Simulation summary

According to HSE06 ΔSCF on r2SCAN+rVV10 geometries, a Hf atom (bonded to 4 Cl, and to 2 O of the surface) of intact adsorbed HfCl4 on amorphous HfO2 with 6.7 OH groups/nm² (coverage 0.84 per nm²) (remark: not checked against measurements; one small patch, and a learned potential made the glass; less sure for a transition metal in a compound) has a core-level Hf 4f7/2 binding-energy shift (relative to Hf bonded to 4 Cl in gaseous HfCl4) of -2.46 eV.

At the PBEsol ΔSCF on r2SCAN+rVV10 geometries level, a Hf atom (in C6H18HfN3OZn; bonded to O and 3 N) of the adsorbed product of the step Zn-O-H* + Hf(NMe2)4 → Zn-O-Hf(NMe2)3* + HNMe2 (earlier: ZnMe2 binds at O-H and loses Me as CH4, then H2O replaces the grafted group's Me with OH, releasing CH4) on α-cristobalite SiO2(101) surface with 4.9 single silanol groups per nm² (coverage 0.61 per nm²) (remark: not checked against measurements; the product may have lower forms; less sure for a transition metal in a compound) shows a core-level Hf 4f7/2 binding-energy shift (relative to Hf bonded to 4 N in gaseous Hf(NMe2)4) of 0.85 eV.